Simulation summary

We ran HSE12 on the (001) face of monoclinic ZnAs2 (P2_1/c, monoclinic) (11.7 Å film) (remark: doubtful: it includes the strain energy of another functional's geometry) and found that its surface energy γ is 0.66 J/m².
We ran HSE on the (101) surface of Mo4BSi (P4/mcc) (7.4 Å film) (remark: doubtful: it includes the strain energy of another functional's geometry) and found that its surface energy γ is 2.75 J/m².
When the (001) surface of CaRhP (P213) (9.2 Å film) is calculated with HSE (remark: doubtful: it includes the strain energy of another functional's geometry), the surface energy γ is 1.37 J/m².
We ran r²SCAN on the (11-20) face of rhombohedral BaMg2Ag2Ga2 (R-3m, rhombohedral) (11.3 Å film) and found that its surface energy γ is 0.80 J/m².
We ran vdW-DF2 on the (11-20) face of rhombohedral Ga3Al2P2Sb3 (R3m, rhombohedral) (8.3 Å film) (remark: doubtful: it includes the strain energy of another functional's geometry) and found that its surface energy γ is 0.41 J/m².
We ran r2SCAN+rVV10 on the (110) face of cubic Cs2LiFeCl6 (Fm-3m, cubic) (14.1 Å film) (remark: not the ground state; doubtful: it includes the strain energy of another functional's geometry) and found that its surface energy γ is 0.30 J/m².
When the (110) face of cubic YScInAl (F-43m, cubic) (12.5 Å film) is calculated with GGA-PBEsol, the surface energy γ is 1.16 J/m².
When the (100) face of tetragonal MgNi2Si2 (I4/mmm, tetragonal) (11.4 Å film) is calculated with GGA-PBEsol, the surface energy γ is 1.54 J/m².
We ran GGA-PBEsol on the (10-11) face of rhombohedral Pt3Ag2 (R-3m, rhombohedral) (7.2 Å film) and found that its surface energy γ is 1.85 J/m².
When the (010) face of orthorhombic MgCd2STe2 (Imm2, orthorhombic) (13.2 Å film) is calculated with HSE, the surface energy γ is 0.23 J/m².
When the (001) face of orthorhombic Pd6Au5Al (Immm, orthorhombic) (18.7 Å film) is calculated with HSE (remark: doubtful: it includes the strain energy of another functional's geometry), the surface energy γ is 1.08 J/m².
When the (100) surface of BaCuAlSi2 (I-4m2) (4.3 Å film) is calculated with PET-MAD-S 1.6 (machine-learned potential), the surface energy γ is 0.84 J/m².
When the (110) face of tetragonal Zr3Fe2Cu (P4/mmm, tetragonal) (8.8 Å film) is calculated with PET-OMat-S (machine-learned potential), the surface energy γ is 1.54 J/m².
We ran MEAM (force field) on the (11-20) face of rhombohedral Pd3Ni4 (R3m, rhombohedral) (3.9 Å film) and found that its surface energy γ is 1.67 J/m².
When the (11-20) face of rhombohedral CsBr3 (R-3m, rhombohedral) (9.6 Å film) is calculated with LDA (remark: doubtful: it includes the strain energy of another functional's geometry), the surface energy γ is 0.15 J/m².
We ran GGA-PBEsol on the (100) surface of MgYSn2 (I4/mmm) (9.0 Å film) and found that its surface energy γ is 0.81 J/m².
We ran BEEF-vdW on the (110) face of cubic CrMnRuAs (F-43m, cubic) (8.3 Å film) (remark: doubtful: it includes the strain energy of another functional's geometry) and found that its surface energy γ is 0.98 J/m².
We ran HSE on the (11-20) face of trigonal IrAg2CuAl4 (P3m1, trigonal) (6.3 Å film) (remark: doubtful: it includes the strain energy of another functional's geometry) and found that its surface energy γ is 1.31 J/m².
We ran HSE on the (10-10) surface of MgCd3Zn2S6 (P31m) (17.9 Å film) and found that its surface energy γ is 0.34 J/m².
When the (001) face of orthorhombic Sr3AgIn (Cmcm, orthorhombic) (8.5 Å film) is calculated with PET-MAD-S 1.6 (machine-learned potential), the surface energy γ is 0.52 J/m².
When the (11-20) face of hexagonal LiAgC2 (P-6m2, hexagonal) (5.6 Å film) is calculated with GGA-PBEsol, the surface energy γ is 0.29 J/m².
When the (11-20) surface of Y3Sb2S (P-3m1) (12.5 Å film) is calculated with r2SCAN+D3(BJ), the surface energy γ is 1.22 J/m².
We ran SevenNet-0 (machine-learned potential) on the (110) face of cubic MnIrCoAl (F-43m, cubic) (6.2 Å film) and found that its surface energy γ is 2.02 J/m².
We ran r²SCAN on the (110) face of tetragonal FeAuZn (P4/nmm, tetragonal) (8.3 Å film) and found that its surface energy γ is 1.29 J/m².